Computed values

Calculations on an ordered monolayer of the phosphonic acid C7H9O3P (R-PO(OH)2 → RPO3H* + ½ H2, R = benzyl) on uncoated RuAl(110) substrate (3.99 molecules per nm², 2 per cell) with r2SCAN+rVV10 on rev-vdW-DF2 geometries (remark: this kind of calculation missed its lab check; r2SCAN+rVV10's magnetism here may be an artefact; such changes were mostly too negative) yield a work function difference (coated minus uncoated) of -1.41 eV.

Calculations on an ordered monolayer of the thiol C8H18S (R-SH → RS* + ½ H2, R = octyl) on adsorbate-free Al(111) surface (4.15 molecules per nm², 2 per cell) with rev-vdW-DF2 (remark: this kind of calculation missed its lab check; such changes were mostly too negative; a thicker slab binds a little more weakly) yield a work function difference (coated minus uncoated) of -0.89 eV.

Calculations on an ordered monolayer of the thiol C6H6S (R-SH → RS* + ½ H2, R = phenyl) on bare Cu(110) (3.19 molecules per nm², 2 per cell) with BEEF-vdW on rev-vdW-DF2 geometries (remark: this kind of calculation missed its lab check; without the metal adatoms that real thiolates bind; such changes were mostly too negative; a thicker slab binds a little more weakly; a ring has leant over, and binds through its carbons) yield a work function difference (coated minus uncoated) of -0.42 eV.

With optB88-vdW on rev-vdW-DF2 geometries, we obtain for an ordered monolayer of the phosphonic acid C12H24F3O3P (R-PO(OH)2 → RPO3H* + ½ H2, R = 12,12,12-trifluorododecyl) on adsorbate-free Rh(111) surface (4.02 molecules per nm², 1 per cell) (remark: this kind of calculation missed its lab check; such changes were mostly too negative; noisy by about 0.05 eV) a work function difference (coated minus uncoated) of -0.66 eV.

With rev-vdW-DF2, we obtain for an ordered monolayer of the phosphonic acid C11H25O3P (R-PO(OH)2 → RPO3H* + ½ H2, R = undecyl) on adsorbate-free Ag(111) surface (4.63 molecules per nm², 1 per cell) (remark: this kind of calculation missed its lab check; such changes were mostly too negative) a work function difference (coated minus uncoated) of -0.72 eV.

With rev-vdW-DF2, we obtain for an ordered monolayer of the phosphonic acid C11H26NO3P (R-PO(OH)2 → RPO3H* + H*, R = 11-aminoundecyl, H* on a surface anion) on uncoated rutile-phase TiO2(110) (3.49 molecules per nm², 2 per cell) (remark: this kind of calculation missed its lab check; sensitive to the slab's thickness; such changes were mostly too negative; protons moved, so the layer isn't quite the equation's product) a work function shift relative to the uncoated surface, from the vacuum potential step in the absence of band bending of -2.30 eV.

With optB88-vdW on rev-vdW-DF2 geometries, we obtain for an ordered monolayer of the phosphonic acid C6H7O3P (R-PO(OH)2 → RPO3H* + H*, R = phenyl, H* on a surface anion) on bare GaN(10-10) (3.04 molecules per nm², 1 per cell) (remark: this kind of calculation missed its lab check; such changes were mostly too negative; protons moved, so the layer isn't quite the equation's product) a work function shift relative to the uncoated surface, from the vacuum potential step in the absence of band bending of 0.30 eV.

With r2SCAN+rVV10 on rev-vdW-DF2 geometries, we obtain for an ordered monolayer of the phosphonic acid C12H27O3P (R-PO(OH)2 → RPO3H* + ½ H2, R = dodecyl) on uncoated ZrN(100) substrate (4.77 molecules per nm², 1 per cell) (remark: this kind of calculation missed its lab check; such changes were mostly too negative) a work function difference (coated minus uncoated) of 0.31 eV.

With r2SCAN+rVV10 on rev-vdW-DF2 geometries, we obtain for an ordered monolayer of the carboxylic acid C7HF5O2 (R-COOH → RCOO* + ½ H2, R = pentafluorophenyl) on adsorbate-free Au(111) surface (3.43 molecules per nm², 2 per cell) (remark: this kind of calculation missed its lab check; such changes were mostly too negative; without the herringbone reconstruction) a work function difference (coated minus uncoated) of 0.92 eV.

Calculations on an ordered monolayer of the alkene C20H40 (Si-H* + R-CH=CH2 → Si-CH2CH2R*, R = octadecyl) on H–Si(110) (one H on each surface Si) (3.19 molecules per nm², 2 per cell) with optB88-vdW on rev-vdW-DF2 geometries (remark: this kind of calculation missed its lab check; such changes were mostly too negative) yield a work function shift relative to the uncoated surface, from the vacuum potential step in the absence of band bending of -0.54 eV.

With r2SCAN+rVV10 on rev-vdW-DF2 geometries, we obtain for an ordered monolayer of the thiol C12H23F3S (R-SH → RS* + H*, R = 12,12,12-trifluorododecyl, H* on a surface anion) on uncoated rutile-phase SnO2(110) (2.33 molecules per nm², 1 per cell) (remark: this kind of calculation missed its lab check; sensitive to the slab's thickness; such changes were mostly too negative) a work function shift relative to the uncoated surface, from the vacuum potential step in the absence of band bending of -0.85 eV.

With r2SCAN+rVV10 on rev-vdW-DF2 geometries, we obtain for an ordered monolayer of the thiol C7H8S (R-SH → RS* + ½ H2, R = benzyl) on adsorbate-free Ir(111) surface (5.24 molecules per nm², 2 per cell) (remark: this kind of calculation missed its lab check; such changes were mostly too negative) a work function difference (coated minus uncoated) of -2.09 eV.